DFT results

beta-silicon nitride, substitutional Mg impurity at the Si site (Mg(Si)), charge -1, spin 1/2, about Cs symmetry, nucleus: N with 3 Si at 1.72 to 1.74 Å, 2.76 Å from the atom with the most spin, mean of 2 alike
functional: PBEsol on HSE06 geometries
isotropic part of the nitrogen-14 hyperfine tensor: 0.23 MHz
b(¹⁴N) in A∥ = a + 2b: 1.39 MHz
e²Qq/h (¹⁴N): -2.13 MHz
∫(ρ↑ − ρ↓) dV over the atom's Voronoi cell: 0.023 electrons